DFT results

a-InGaZnO4 (cooling rate 270 K/ps), O atom (neighbours Ga at 1.90 Å (which has 5 O), Ga at 2.00 Å (5 O), In at 2.16 Å (4 O); 3.54 Å from the defect) at an O vacancy with one H 3.7 Å away (charge 0; as H on metal; the missing O was bonded to 2 In and 1 Ga; the metals nearest to the vacant site are In at 2.0 Å, Zn at 2.2 Å, Zn at 2.6 Å, Zn at 2.7 Å and Ga at 2.9 Å) / r2SCAN meta-GGA (remark: a learned potential made the glass; it may ionize in a larger cell) / net s spin on the atom (in its PAW sphere) 0.007 electrons / net p spin on the atom (in its PAW sphere) 0.054 electrons